Computed values

the gas-phase insertion pathway from TiF4 + SiHCl to Ti(SiHClF)F3 was studied in ωB97X-D3(BJ), where its Hirshfeld charge on the Ti in the product equals 0.66 e and its Hirshfeld charge on the Si in the product equals 0.32 e.